DFT results

monoclinic BaPd2Sn2 (C2/m) (uniaxial strain ε = +1.6% along [100]) was studied in GGA-PBEsol, where its density of states within about 0.2 eV of the Fermi level equals 0.547 states/eV per atom, its energy relative to the unstrained cell equals 0.832 meV/atom and its uniaxial stress, positive in tension equals 0.780 GPa.
Within GGA-PBEsol, CaRhAl (P-62m) is found to have a volume of 18.6 Å³ per atom.
RbSr2O6At (R-3) was studied in HSE, where its volume equals 17.7 Å³ per atom.
CsHO (Cmc21) was studied in DD-r2SCANH, where its calculated smallest direct gap equals 7.491 eV.
Within GFN1-xTB (tight binding), B1 TiC (uniaxial strain ε = +1.5% along [110]) is found to have an energy relative to the unstrained cell of 2.413 meV/atom and a uniaxial stress, positive in tension of 5.146 GPa.
Within HSE, cubic NiGaP (F-43m) is found to have a density of states within about 0.2 eV of the Fermi level of 0.210 states/eV per atom and a mean Fermi velocity of 7.825 10⁵ m/s.
Within PET-OMAD-S (machine-learned potential), Y6InBiO2 (Fm-3m) (+1% uniaxial strain along [110]) (remark: without LO-TO splitting) is found to have a highest zone-center phonon of 420 cm⁻¹.
Within OFR2, hexagonal CeNiAs (P63/mmc) is found to have a volume of 18.9 Å³ per atom.
KInO2 (R-3m) was studied in SCAN, where its volume equals 14.4 Å³ per atom.
trigonal TiNbAlC (P-3m1) was studied in optB86b-vdW, where its volume equals 14.3 Å³ per atom.
Within r²SCAN, trigonal Sn2Ge3C (P3m1) (+2.4% equibiaxial strain in (10-10)) is found to have a calculated band gap of 0.00 eV.
NaAgCdGeO4 (I-4) was studied in r²SCAN (remark: without LO-TO splitting), where its highest zone-center phonon equals 732 cm⁻¹.
rhombohedral Cs2K2ZnAs2 (R-3m) (same cell size and shape as Cs2K2ZnSb2) was studied in SevenNet-0 (machine-learned potential) (remark: without LO-TO splitting), where its highest zone-center phonon equals 288 cm⁻¹.
Within r²SCAN, hexagonal diamond Si ([1-100], [0001] shear strain component = +1.5%) is found to have a lowest optical phonon at the zone centre (negative if imaginary) of 108.9 cm⁻¹.
Within r2SCAN+SOC, tetragonal ScAu2Sn (I4/mmm) is found to have a volume of 19.5 Å³ per atom.
MnTe2 (P-3m1) was studied in LDA, where its elastic constant C11 equals 84.19 GPa, its elastic constant C12 equals 24.17 GPa, its elastic constant C13 equals 32.79 GPa, its elastic constant C33 equals 55.31 GPa, its elastic constant C44 equals 17.66 GPa and its Poisson's ratio (Hill average) equals 0.309.
tetragonal In5As4Sb (I-4m2) (uniaxial strain ε = +1.6% along [001]) was studied in LDA, where its calculated band gap equals 0.00 eV.
Within mBEEF, HfTiZnCu (P4mm) is found to have a volume of 15.9 Å³ per atom.
tetragonal Cs2GeCl2I2 (I4/mmm) was studied in HSE, where its calculated smallest direct gap equals 2.292 eV.
Within GAM, cubic BaSrAgBi (F-43m) (remark: doubtful: the gap is so narrow that the bands may be crossed or inverted) is found to have a calculated band gap of 0.04 eV.
tetragonal AgScZr2 (P4mm) was studied in GGA-PBEsol, where its density of states within about 0.2 eV of the Fermi level equals 1.119 states/eV per atom, its mean Fermi velocity equals 2.312 10⁵ m/s, its shear modulus (Hill average) equals 36.59 GPa, its Young's modulus (Hill average) equals 96.84 GPa, its elastic constant C11 equals 144.6 GPa and its elastic constant C12 equals 47.41 GPa.
orthorhombic ScNbB2 (Amm2) was studied in HSE, where its calculated band gap equals 0.00 eV.
Within r²SCAN, orthorhombic SrSc2O4 (Ama2) (+1% equibiaxial strain in (010)) is found to have a volume of 17.2 Å³ per atom.
Within DSH, NiAs-type MgO is found to have a calculated smallest direct gap of 8.013 eV. Experimentally, MgO (NaCl type, Fm-3m) has a band gap of 8.0 eV.